Computed values

At the r2SCAN+rVV10 level, AgAuGa<sub>2</sub>Te<sub>4</sub> (space group No. 7) shows a net magnetization of 0.00 μ_B/atom.